rev-vdW-DF2 run on the reaction Hf(N(CH3)2)3(Cp)* → Hf(N(CH3)2)2(Cp)* + N(CH3)2* on Si-terminated HfSi(210) (axes b < c < a) (remark: DFT didn't follow the whole path) finished: breaking Hf-N bond distance at the TS = 3.20 Å, imaginary frequency of the transition state (magnitude, rigid slab) = 57 1/cm, net adsorbate charge at the transition state from Bader analysis = -0.28 e, ΔZPE‡ (forward) = 0.02 eV
rev-vdW-DF2 run on hydroxylated monoclinic HfO2(-111), with 2.3 terminal OH and 2.3 bridging OH per nm², band of the bend of OH bonded to two Hf (mixed with the antisymmetric Mo-O stretch of O bonded to Hf and Mo; the 3rd highest in wavenumber of 4 such; one mode per cell) at the reacting site before the step O-H* + O-MoO2Cl* → (O)2MoO2* + HCl (earlier: MoO2Cl2 binds at O-H and loses Cl as HCl), 1.3 nm² cell (remark: not checked against measurements; other bonds also changed, which the equation doesn't show) finished: integrated IR absorption intensity per cell, polarised along the surface normal = 49 km/mol
harmonic transition-state theory on optB88-vdW//rev-vdW-DF2 run on N(CH3)2* → CH3NCH2* + H* on C-precovered, Al-terminated Al3Ti(110) (11.4 C/nm²), slab cell with a surface area of 1.4 nm² (remark: the same calculation in rev-vdW-DF2 missed its lab check on clean surfaces' barriers; the surface itself rearranges; the barrier may be too high, as the path starts above the reactants' lowest state; may include a further rebuilding of the surface) finished: lg(k_rev/s⁻¹) at 300 °C, site-normalised, unit coverages = 6.1
HSE06-D3(BJ) on r2SCAN+rVV10 geometries run on top-layer PtSSe (Se-Pt-S from the bottom) over bottom-layer GaS, AbbA CbA stacking, bottom-up stacking notation, uppercase anions, strained into a commensurate 1×1 cell (remark: not checked against measurements; sensitive to the layer spacing, which this method didn't relax) finished: stacking energy relative to AbbA BaC = -1.86 meV per unit cell
PBEsol with a finer k-mesh on r2SCAN+rVV10 geometries run on a shorted capacitor of polar (Pca21) ZrO2 (111) between Ag(111) electrodes, 6 cation planes thick, fcc Ag strained to fit the film, abrupt single-domain model, polarization counted from cubic fluorite (remark: the same calculation in r2SCAN+rVV10 missed its lab check; the electrode is strained by up to 6.2%; includes any change in the interface's bonding) finished: electron barrier change ΔΦ_n upon polarization switching (away from the electrode minus toward it) = 0.48 eV
DFT-r2SCAN run on amorphous In-Ga oxide (In:Ga = 1:1), O atom (bonded to 3 In and 1 Ga; 3.20 Å from the defect) at an O vacancy holding one H (charge -1; as H on metal; the missing O was bonded to 2 In and 1 Ga; nearest metals Ga at 1.9 Å, In at 2.3 Å, In at 2.5 Å, In at 3.6 Å and Ga at 3.7 Å) (remark: such values missed their lab check; a learned potential made the glass; it may ionize in a larger cell; metals trap two of the electrons, and in HSE06 such forms are almost never as stable as charge +1) finished: ¹⁷O NMR quadrupolar coupling parameter C_Q = 1.34 MHz, quadrupole asymmetry parameter η = 0.73
r2SCAN+rVV10//rev-vdW-DF2 run on the reaction Al(CH3)3Cl* + CoCl* → Al(CH3)2Cl* + Co(CH3)Cl* on Co(0001) (remark: the same calculation in rev-vdW-DF2 missed its lab check; a bond is so stretched that an adsorbate may be little more than its pieces; the barrier may be far too high, as the path may not begin at the reactant's lowest pose; only an estimate, as no saddle converged; a reactant or product has no intact minimum) finished: activation energy relative to the separately adsorbed reactants = 0.71 eV
transition-state theory with Eckart tunneling on PBE0-D3(BJ)//ωB97X-D3(BJ) run on the gas-phase protolysis NbH3Cp2 + HCl → NbH2Cp2Cl + H2 (remark: the same calculation in ωB97M-V missed its lab check on rates) finished: log10(k_∞/cm³ molecule⁻¹ s⁻¹) at 100 °C = -22.0, log10(k_∞/cm³ molecule⁻¹ s⁻¹) at 200 °C = -20.0, log10(k_∞/cm³ molecule⁻¹ s⁻¹) at 300 °C = -18.6, log10(k_∞/cm³ molecule⁻¹ s⁻¹) at 400 °C = -17.6
harmonic transition-state theory on RPBE//rev-vdW-DF2 run on CH3NH* → CH2NH* + H* on θ-CuAl2(101) (Al/Cu-terminated) finished: log10 of the forward rate constant in s⁻¹ at 200 °C = -1.0, log10 of the forward rate constant in s⁻¹ at 300 °C = 1.4, log10 of the forward rate constant in s⁻¹ at 400 °C = 3.1, lg(k_rev/s⁻¹) at 300 °C, site-normalised, unit coverages = 7.2
rev-vdW-DF2//r2SCAN+rVV10 run on HfF4(100) with one added HfF4 unit, reaction HfI* + F* + HI(g) → HfI2* + HF(g) at the added Hf atom (originally bonded to 6 F), 1.52 nm² cell (remark: not checked against measurements) finished: ligand-uptake reaction energy = 0.43 eV
HSE06 ΔSCF on r2SCAN+rVV10 geometries run on pristine β-Ga2O3(010), Cl atom (bonded to Hf, and to Ga of the surface) of intact adsorbed HfCl4, surface coverage 0.73 nm⁻² (remark: its lab check passed, but had no case like this; the surface is metastable, as it has a lower form; at best metastable, as a reacted form is lower; a bond of the surface opens) finished: Cl 2p3/2 binding energy (referenced to the vacuum level of the adsorbate-free surface, calibrated to one measured line) = 205.30 eV
r2SCAN molecular dynamics run on SiC (P6_3mc), carbon recoil atom, 4H polytype, single trajectory of a 32.6 eV PKA on one of the inequivalent sites, coordinated by 4 Si, 192-atom supercell at 0 K, recoil direction about 3° from [10-10] and 59° from the direction to a bonded neighbor, impact parameter 0.7 Å with the Si atom 3.5 Å ahead finished: potential energy increase ΔU with respect to the ideal lattice after 24.41 fs = 20.03 eV, potential energy increase ΔU with respect to the ideal lattice after 36.66 fs = 26.20 eV, potential energy increase ΔU with respect to the ideal lattice after 53.38 fs = 25.71 eV, potential energy increase ΔU with respect to the ideal lattice after 82.24 fs = 23.52 eV, potential energy increase ΔU with respect to the ideal lattice after 120.58 fs = 20.75 eV, potential energy increase ΔU with respect to the ideal lattice after 181.03 fs = 19.81 eV
DFT-r2SCAN run on gold interstitial in amorphous WSi2, relaxation started from the biggest holes in the network, averaged over sites (remark: a learned potential made the glass) finished: Bader charge of Au at the saddle point of the lowest-barrier hop = -1.01 e, V_Bader(Au) at the lowest-barrier saddle point = 20.5 Å^3, atomic magnetic moment of Au at the saddle of the minimum-barrier hop = 0 μ_B, closest-atom distance from Au at the transition state of the lowest-barrier diffusion hop = 2.39 Å
DFT-r2SCAN run on molybdenum nitride MoN (Pnma), Y(Mo) center (remark: not checked against measurements; the perfect host can distort, which makes this less sure) finished: solution energy of Y relative to bulk Y and bulk Mo = -0.86 eV
PBEsol on rescaled r2SCAN geometries run on AuAl2 intermetallic (Fm-3m), suspended (110)-oriented film, 1.49 nm in thickness,, 7 atomic layers thick, [1-10] transport direction, T = 300 K (remark: not checked against measurements) finished: ballistic conductance per unit width G/W = 13.2 G₀/nm, ballistic Landauer conductance per cross-sectional area G/A = 0.690 ×10¹⁵ S/m², ballistic conductance per area normalized to the bulk value = 0.962, relative conductivity σ/σ_bulk (constant-τ approximation, same τ for both) = 0.780
PBE0-D3(BJ)//ωB97X-D3(BJ) run on gas-phase dissociative ionization e⁻ + NiF(iPr-amd) → Ni(iPr-amd) + F⁺ + 2 e⁻, iPr-amd: N,N'-diisopropylacetamidinato (remark: not checked against measurements) finished: E_th (thermochemical, 0 K) = 22.44 eV
r2SCAN+rVV10 run on perovskite BaZrO3 with 1 Cd for Ba in 8 formula units, stress-free, space group Pm (remark: not checked against measurements) finished: largest O displacement magnitude u_max from ideal positions = 0.54 Å
HSE06 on r2SCAN geometries run on Ge (Fd-3m), ordered alloy with bismuth at a site fraction x = 1/16 on the germanium sublattice, charge-neutral Ge15Bi cell with F-43m symmetry, under [111] uniaxial tensile stress, remaining stresses zero (remark: the structure may change to another form before the highest stress; on a coarse k-mesh that may miss the band edges) finished: band gap at the r2SCAN peak stress (highest occupied to lowest unoccupied level, zero if the solute adds carriers) = 0.00 eV
HSE06 on r2SCAN geometries run on amorphous In-Ga-Zn-O (In:Ga:Zn = 4:1:1), O atom (bonded to 4 In; to 3 In without the defect; 2.55 Å from the defect) at interstitial H (charge -1; as a hydroxyl; nearest metals Zn at 2.3 Å, In at 2.6 Å, In at 2.6 Å, Zn at 2.9 Å and In at 3.0 Å) (remark: such values missed their lab check; a learned potential made the glass; it may ionize in a larger cell; metals trap two of the electrons, and in HSE06 such forms are almost never as stable as charge +1) finished: ¹⁷O NMR quadrupolar coupling parameter C_Q = 3.04 MHz
DFT-r2SCAN run on InAlP2 (P-4m2) with Se on 3.12% of the P sites (6.8×10²⁰ cm⁻³), ordered alloy, periodic array of neutral dopants, at the undoped r2SCAN lattice, no spin-orbit coupling (remark: not checked against measurements) finished: E_c(0.21 of Γ→Z) − E_CBM in the undoped host = 0.133 eV, change on doping in the energy of the conduction valley at 0.21 of the way from Γ to Z relative to the band edge = -0.005 eV, E_R − E_c in the undoped host = 0.264 eV, shift on doping of the R conduction valley relative to the conduction band minimum = -0.026 eV
harmonic transition-state theory on RPBE//rev-vdW-DF2 run on splitting of surface-bound NH3 into surface-bound NH2 and H on the molybdenum (110) surface already carrying 2.3 ethylcyclopentadienyl ligands per square nanometer, slab cell with a surface area of 1.75 nm² finished: lg(k_rev/s⁻¹) at 300 °C, site-normalised, unit coverages = 2.7
RPBE run on O vacancy near the amorphous La2O3/amorphous HfO2 interface, 0.5 Å into the amorphous HfO2 from interface 1, total charge 0, reaction: the O vacancy + H2 → 2 H on its cations (remark: one path at one site in one model; may include a change elsewhere in the stack; a lower spin state wasn't relaxed; not checked against measurements) finished: apparent activation energy relative to the separated neutral site and gas-phase H2 = 2.09 eV
HSE06 on r2SCAN geometries run on amorphous ternary oxide containing gallium and zinc in a mole ratio of 2 to 1, Ga atom (bonded to 5 O; to 4 O without the defect; 3.75 Å from the defect) at an O vacancy (charge +2; the missing O was bonded to 2 Ga and 1 Zn; nearest metals Ga at 1.9 Å, Ga at 2.2 Å, Zn at 2.5 Å, Ga at 3.4 Å and Ga at 3.5 Å) (remark: such values missed their lab check; a learned potential made the glass) finished: ⁷¹Ga quadrupole coupling constant (C_Q) = -9.2 MHz
ωB97M-V/SMD//B3LYP-D4 run on the aqueous cleavage of the Si-N bond of SiF3-N(CH3)2 (a cluster model of SiCN) by water (helped by H3PO4), 3 further explicit waters, etchant at 1 mol/L, associative path (remark: this method missed its lab check) finished: third-intermediate (adduct) electronic energy relative to the reactants at infinite separation = -126.9 kJ/mol, electronic energy change from the isolated reactants to the product complex = -173.3 kJ/mol
RPBE run on diffusion of the interstitial B along the Σ5 (310)[001] symmetric tilt grain boundary in fluorite CoSi2 (remark: not checked against measurements; a path might leave an antisite behind) finished: [001] migration barrier = 1.50 eV, [1-30] migration barrier = 1.96 eV
ωB97M-V/C-PCM//B3LYP-D4 run on the aqueous cleavage of the Si-P bond of Si(OH)3-PH2 (a cluster model of phosphorus-doped silicon) by water, 3 further explicit waters, in pure water, associative path (remark: this method missed its lab check; the change with temperature is unreliable) finished: log10 of the Eyring rate constant per bond (s⁻¹) in pure water at 80 °C = -2.5, log10 of the Eyring rate constant per bond (s⁻¹) in pure water at 160 °C = -1.5
r2SCAN ΔSCF on r2SCAN+rVV10 geometries run on (0001)-oriented α-Al2O3 with its surface hydroxylated to 15.3 bridging OH per nm², C atom (in C4H10AlO4; bonded to 3 H and C; one of 2 alike) of the adsorbed product of the step O-AlMe(OiPr)* + O3 → O-Al(OiPr)(OOOMe)* (earlier: AlMe2(OiPr) monomer binds at O-H and loses Me as CH4), surface coverage 0.73 nm⁻² (remark: its lab check passed, but had no case like this; the product may have lower forms) finished: C 1s binding energy (referenced to the vacuum level of the adsorbate-free surface, calibrated to one measured line) = 288.99 eV
transition-state theory with Eckart tunneling on PW6B95-D3(BJ)//ωB97X-D3(BJ) run on homogeneous gas-phase protolytic reaction between Hf(CH3O)I3 and CH3OH producing Hf(CH3O)2I2 and HI (remark: the same calculation in ωB97M-V missed its lab check on rates) finished: log10(k_∞/cm³ molecule⁻¹ s⁻¹) at 100 °C = -15.5, log10(k_∞/cm³ molecule⁻¹ s⁻¹) at 200 °C = -15.2, log10(k_∞/cm³ molecule⁻¹ s⁻¹) at 300 °C = -15.0, log10(k_∞/cm³ molecule⁻¹ s⁻¹) at 400 °C = -14.8
DD-PBE0 on HSE06 geometries run on C (Fd-3m), Al on C's site next to O on C's site, charge 0, spin 1/2, about Cs symmetry, nucleus: C with 4 C at 1.48 to 1.55 Å, 1.48 Å from the atom with the most spin, mean of 2 alike finished: isotropic HFCC for ¹³C = -25.0 MHz, axial component b of the carbon-13 hyperfine tensor (A∥ = a + 2b) = 1.42 MHz, net spin within the atom's Voronoi cell = 0.002 electrons
r2SCAN ΔSCF on r2SCAN+rVV10 geometries run on θ-TaN(0001), with a full layer of NH in the places of the next N, N atom (in C6H18HfN3; bonded to 2 C and Hf; accepting an H bond from N; one of 3 alike) of the adsorbed product of the step N-H* + Hf(NMe2)4 → N-Hf(NMe2)3* + HNMe2, surface coverage 1.12 nm⁻² (remark: its lab check passed, but had no case like this; an idealized termination; the program warned about the relaxation's electronic state; the slab is probably too thin, so it may be 0.4 eV off; the product may have lower forms) finished: N 1s core-level binding energy (CLBE, Fermi-level reference, aligned to one measured peak) = 397.43 eV, ΔE_B(N 1s) relative to the substrate line = -0.47 eV, initial-state contribution to the N 1s core-level shift relative to the substrate peak = -1.72 eV, N 1s core-level shift from the substrate line (final-state part only) = 1.25 eV
harmonic transition-state theory on rev-vdW-DF2 run on loss of one Cl atom from adsorbed RuCl2(CO)3 to the Ru(0001) surface, leaving RuCl(CO)3* and Cl*, at a NH precoverage of 7.9 per nm², slab cell with a surface area of 1.02 nm² (remark: this method missed its lab check on clean surfaces' barriers; the barrier may be too high, as the path starts above the reactants' lowest state; the layer rearranges into a higher form than its reference, and a lower one may exist; may be too fast, as any rise to the separated fragments isn't counted) finished: log10 of the unblocked reaction probability per gas-surface encounter at 300 °C (no blocking by the layer) = 0.0
optB86b-vdW on r2SCAN geometries run on W (Pm-3n), interstitial Mn (Mn(i)) diffusion (remark: the same calculation in r2SCAN missed its lab check) finished: highest saddle-point energy relative to the substitutional solute = 5.26 eV